First-principles data

Me2S adsorbed on hydroxylated α-Al2O3(0001), with 15.3 bridging OH per nm², coverage 0.73 per nm², intact by RPBE-D3//r²SCAN+rVV10 (remark: not checked against measurements) => adsorption energy (negative if bound) -0.56 eV
wurtzite GaN [P63mc], In on Ga's site next to a vacancy of N, net spin 1 μB at charge +2 and 0 μB at charge +1 by DD-r²SCAN (remark: such values missed their lab check) => emission width at 0 K (electron capture at charge +2) 0.40 eV
step HCl(ad) + O(ad) → OH(ad) + Cl(ad) on the Si termination of IrSi(011) (axis convention b < a < c) by optB88-vdW//rev-vdW-DF2 (remark: not checked against measurements) => reaction energy (each species adsorbed separately) -2.41 eV
K adatom on a free-standing 1T-ZrS2 monolayer containing a single top-layer S vacancy, at the transition state for passing through by r²SCAN+rVV10 (remark: the spin state depends on the k-mesh) => Hirshfeld moment of K 0.00 μB, net spin moment 1 μB
hydroxylated monoclinic HfO2(-111), with 2.3 terminal OH and 2.3 bridging OH per nm², surface Hf atom (bonded to 6 O, and to F of the adsorbate; 2.0 Å below the adsorbate-free surface's top heavy atom) beside reacted HF (split into F (on Hf) and H (on O)), coverage 0.76 per nm² by r²SCAN+rVV10 (remark: other products may be lower) => shortest bond length Hf-O 2.07 Å, longest bond length Hf-O 2.25 Å, bond length Hf-F (to the adsorbate) 2.02 Å
ferroelectric Pca21-phase Hf0.5Zr0.5O2 with uncompensated V_O (6.25% of O sites), stress-free, one quasi-random Hf16Zr16O60 cell, single domain, axis 1 the long one and 3 along the polarization as counted from fluorite by HSE06 (remark: not checked against measurements) => elastic constant C11 361 GPa, elastic constant C22 382 GPa, elastic constant C33 338 GPa, elastic constant C23 118 GPa, elastic constant C13 103 GPa, elastic constant C12 144 GPa
the reaction RhCl(PF3)2* + AlH3* → Rh(PF3)2* + AlH3Cl* on Rh(111) by rev-vdW-DF2 (remark: this method missed its lab check) => activation barrier from the separately adsorbed reactants 0.34 eV
As-for-S substitution in a freestanding 1T-phase ZrS2 monolayer by HSE06 (remark: not checked against measurements) => formation energy when neutral (from solid As and α-S) 3.06 eV